{"compound": "CdZn2(CN2)3", "space_group": "F222", "method": "hybrid DFT (HSE06)", "computed least direct gap [eV]": 4.78}
{"compound": "ZnAlSbTe", "space_group": "R3m", "system": "wavelength: 234", "method": "HSE06 with independent particles, at long wavelengths", "long-wave refractive index by independent particles on HSE06's bands": 2.86, "long-wave birefringence by independent particles on HSE06's bands": 0.020}
{"compound": "tetragonal CsN3", "space_group": "I4/mcm", "system": "temperature: 600, bands: hse06, carriers: holes, doping: 19", "method": "r2SCAN's bands fitted to HSE06's (with spin-orbit coupling)", "band gap of the bands used, in HSE06 with spin-orbit coupling [eV]": 5.49}
{"compound": "Ca3Y9Al18CrSiO48", "space_group": "P1", "method": "r2SCAN+U", "formation energy [eV/atom]": -3.5}
{"compound": "LiPt2In2Sn", "space_group": "P63/mmc", "method": "DFT (r2SCAN)", "shear modulus [GPa]": 30, "Young's modulus [GPa]": 82.5}
{"compound": "ScTa3O6", "space_group": "P-62m", "method": "hybrid DFT (HSE06)", "computed band gap [eV]": 1.6}
{"compound": "MoRe2B6", "space_group": "Cmcm", "system": "(010) surface plane", "method": "DFT (r2SCAN)", "surface energy [J/m2]": 3.3}
{"compound": "CrHf2Ge2TaN8", "space_group": "P2221", "method": "DFT (r2SCAN)", "volume [Å³/atom]": 11}
{"compound": "SnNb2Te4", "space_group": "P21/c", "method": "r2SCAN+rVV10", "formation energy [eV/atom]": -0.5}
{"compound": "K3Na3Bi2", "space_group": "P-4m2", "method": "r2SCAN+rVV10", "net magnetic moment [μB/atom]": 0.0}
{"compound": "V5MoGe2", "space_group": "P-4m2", "system": "spin-orbit: if heavy", "method": "anisotropic Eliashberg theory in r2SCAN", "superconducting temperature by anisotropic Eliashberg theory in r2SCAN, with any correction for spin-orbit coupling [K]": 19.3}
{"compound": "GePS", "space_group": "Pnma", "method": "DFT (r2SCAN)", "bulk modulus [GPa]": 35}
{"compound": "Zr2CO", "space_group": "I41/amd", "method": "DFT (r2SCAN)", "energy above competing phases [meV/atom]": 64}
{"compound": "spinel MgCo2O4", "system": "temperature: 300", "method": "DFT (r2SCAN)", "lattice thermal conductivity along c at 300 K by the Boltzmann equation in r2SCAN [W/(m K)]": 64.32}
{"compound": "InSb4Te7", "space_group": "P-3m1", "method": "r2SCAN+rVV10, for the best-conducting or the mean polarisation", "photon energy at which transitions between bands give an ε2 of 1 for the best-conducting or the mean polarisation [eV]": 0.33}
{"compound": "CdMnAlF7", "space_group": "P21/m", "method": "r2SCAN+U", "volume [Å³/atom]": 14}
{"compound": "Bi2SnS4", "space_group": "R-3m", "method": "HSE06+D3", "volume [Å³/atom]": 24}
{"compound": "HfZrO4", "space_group": "P-4m2", "method": "hybrid DFT (HSE06)", "computed band gap [eV]": 6.0}
{"compound": "AgCu2TaTe4", "space_group": "P-42m", "method": "hybrid DFT (HSE06)", "computed band gap [eV]": 1.7}
{"compound": "Mg3WO6", "space_group": "P21/c", "method": "r2SCAN+U", "bulk modulus [GPa]": 155}
{"compound": "SrSc2O4", "space_group": "Cmcm", "method": "DFT (r2SCAN)", "change of the mean refractive index with pressure [10⁻³ per GPa]": 0.85, "largest stress-optic coefficient [per TPa]": 4.43, "largest acousto-optic figure of merit for longitudinal sound [10⁻¹⁵ s³/kg]": 0.41, "largest Brillouin figure n⁷p²/ρv [10⁻⁹ m² s/kg]": 47.3}
{"compound": "MgTi2N3", "space_group": "Fddd", "method": "DFT (r2SCAN)", "net magnetic moment [μB/atom]": 0.0}
{"compound": "NdTiNbO6", "space_group": "P21/c", "method": "r2SCANh, of the electrons alone, at long wavelengths", "birefringence": 0.117, "refractive index": 2.161}
{"compound": "Pt2VO6", "space_group": "P2/m", "system": "temperature: 300", "method": "hybrid DFT (HSE06)", "remark": "without scattering by spins", "lattice thermal conductivity in its best direction at 300 K by the Boltzmann equation in HSE06 [W/(m K)]": 77.76, "mean lattice thermal conductivity with one isotope of each element at 300 K by the Boltzmann equation in HSE06 [W/(m K)]": 39.18, "lattice thermal conductivity along a at 300 K by the Boltzmann equation in HSE06 [W/(m K)]": 23.26, "lattice thermal conductivity along b at 300 K by the Boltzmann equation in HSE06 [W/(m K)]": 77.76, "lattice thermal conductivity along c at 300 K by the Boltzmann equation in HSE06 [W/(m K)]": 15.64}
{"compound": "Cu2HgTiS4", "space_group": "P-42m", "method": "DFT (r2SCAN)", "net magnetic moment [μB/atom]": 0.0}
{"compound": "Ba3Mg2Cd4As6", "space_group": "I4/mmm", "method": "HSE06+D3", "computed band gap [eV]": 0.7}
{"compound": "RaPo", "space_group": "Fm-3m", "method": "DFT (r2SCAN)", "bulk modulus [GPa]": 26}
{"compound": "CaHfRe4", "space_group": "P63mc", "method": "a learned potential, on a structure that the potential relaxed and DFT didn't", "volume by a learned potential, on a structure that it relaxed and DFT didn't [Å³ per atom]": 17.64, "formation energy by a learned potential, on a structure that it relaxed and DFT didn't [eV per atom]": -0.023, "energy above rivals by a learned potential, on a structure that it relaxed and DFT didn't [meV per atom]": 205}
{"compound": "ScAl3O6", "space_group": "Cm", "method": "DD-r2SCANH", "excess of the least direct gap over the band gap by DD-r2SCANH [eV]": 0.25}
{"compound": "FeTi6SbO16", "space_group": "C2/m", "method": "r2SCAN+U", "largest atomic moment [μB]": 4.02, "magnetisation [T]": 0.00, "lead of parallel spins over the best other order [meV per magnetic atom]": -2}
{"compound": "Cs2TlInSb2", "space_group": "C2/c", "method": "r2SCAN+rVV10", "volume [Å³/atom]": 40}
{"compound": "BaSnO2S", "space_group": "P4/mmm", "system": "(102) surface plane", "method": "r2SCAN+rVV10", "surface energy [J/m2]": 0.5}